Q: What does r2SCAN+D3(BJ) give for TiSe3 [Cmcm] (-2.4% biaxial strain in the (010) plane)?
A: The longest Se–neighbour distance in the first coordination sphere is 2.853 Å and the strain along the (010) plane normal is 0.851 %.

Q: What does r2SCAN give for Al2Se3 [Pna21] (at 6 GPa)?
A: The longest Se–neighbour distance in the first coordination sphere is 2.761 Å and the relative volume change is -8.742 %.